Formula, Symmetry, System, Method, Remark, Result, experimental value
SnCu2Ca, "R-3m, #166", -, PET-MAD-S 1.6 (machine-learned potential), without LO-TO splitting, highest optical phonon frequency at Γ 210 1/cm, -
orthorhombic SnSe, "Pnma, #62", +1.6% uniaxial strain along [100], r²SCAN+rVV10, -, calculated band-gap energy 0.9 eV, unstrained SnSe (Pnma): band gap 0.9 eV (approximate)
YNi3Ag2, P6/mmm, -, r2SCAN, -, cell volume per atom 16 Å^3/atom, -
Ge2Sn3, "Imma, #74", -, PET-OMAD-S (machine-learned potential), -, θD from elastic constants 212.4 K, -
KLiGa2S4, I-4, -, r2SCAN, -, hole conductivity effective mass (directional harmonic mean) 1.071 m0, -
PbSc2RuO6, R3, "+2% biaxial strain in the (0001) plane, other dimensions held", SevenNet-l3i5 (machine-learned potential), -, "strain-induced change in total energy 10.65 meV/atom; average in-plane normal stress (+ tensile, − compressive) 6.314 GPa", -
Sr2Ag, Pnnm, at 2 GPa, LDA, -, cell volume per atom 36 Å^3/atom, -
CdMgSi2P4, "I-4, #82", -, PBEsol, -, θD from elastic constants 410.2 K, -
VTaW2C4, "R-3m, #166", -, MACE-MPA-0 (machine-learned potential), without LO-TO splitting, highest optical phonon frequency at Γ 584 1/cm, -
Ge2Sn3S7Se3, P3m1, -, r²SCAN+D3(BJ), -, calculated lowest direct band-gap energy E_dir 0.979 eV, -
ZnCdS2, "P3m1, #156", -, DSH, -, calculated lowest direct band-gap energy E_dir 2.922 eV, -
Zr2CoSi2, C2/m, -2% uniaxial strain along [100], r2SCAN, without LO-TO splitting, highest optical phonon frequency at Γ 424 1/cm, -
Ni3PtO6, "R3, #146", +3% biaxial strain in the (0001) plane, r2SCAN, -, cell volume per atom 10 Å^3/atom, -
RhIr5Si4, "C2/m, #12", +1.2% biaxial strain in the (001) plane, r2SCAN, without LO-TO splitting, highest optical phonon frequency at Γ 458 1/cm, -
Ti2BiNaO6, "R3, #146", -, PBEsol, -, calculated band-gap energy 2.7 eV, "Na0.5Bi0.5TiO3 (alloy, R3c): optical gap 3.03 eV (ceramic, direct-gap Tauc plot, UV-visible Tauc plot)"
AgIrCu2, "Pmmm, #47", on the lattice of Ru2IrAg, rev-vdW-DF2, -, electronic density of states near the Fermi level (within about 0.2 eV) 0.891 states/eV per atom; Fermi velocity averaged over the Fermi surface 3.494 10⁵ m/s, -